Q: What does r²SCAN give for Hf5ZnB8 [Pmma]?
A: The density is 11.28 g/cc, the energy relative to competing phases is 3 meV per atom, the E_coh per atom is 6.87 eV atom⁻¹ and the density of states at the Fermi level is 0.10 per eV per atom.

Task: estimate the r²SCAN result for Mn2Fe3Si [P4mm].
Answer: density 7.05 g/cc, energy relative to competing phases 62 meV per atom, E_coh per atom 4.31 eV atom⁻¹ and density of states at the Fermi level 0.52 per eV per atom

Q: What does r2SCAN+rVV10 give for MoTe3O12 [P-1]?
A: The density is 6.04 g/cc, the energy relative to competing phases is 25 meV per atom and the E_coh per atom is 4.24 eV atom⁻¹.

Q: What does r2SCAN+rVV10 give for cadmium monoxide (CdO) [Fm-3m]?
A: The density is 8.28 g/cc, the energy relative to competing phases is -347 meV per atom and the E_coh per atom is 3.40 eV atom⁻¹.
Experiment gives it a density of 8150 kg/m³ (cubic, 298 K) and a cohesive energy of 3.1916 eV per atom (cubic, 0 K).

Task: estimate the r²SCAN result for W4Ta [C2/m].
Answer: density 18.75 g/cc, energy relative to competing phases 17 meV per atom, E_coh per atom 8.03 eV atom⁻¹ and density of states at the Fermi level 0.35 per eV per atom

Task: estimate the r²SCAN result for HfNF [C222_1].
Answer: density 8.96 g/cc, energy relative to competing phases -54 meV per atom and E_coh per atom 6.89 eV atom⁻¹

Q: What does r²SCAN give for D022 zirconium trialuminide?
A: The density is 4.09 g/cc, the energy relative to competing phases is 32 meV per atom, the E_coh per atom is 4.61 eV atom⁻¹ and the density of states at the Fermi level is 0.31 per eV per atom.
When ZrAl3 (tetragonal, I4/mmm) is measured, the density is 4.1 g/cm³.

Task: estimate the r²SCAN result for In2Pt3 [P6_3/mmc].
Answer: density 14.35 g/cc, energy relative to competing phases -34 meV per atom, E_coh per atom 4.95 eV atom⁻¹ and density of states at the Fermi level 0.14 per eV per atom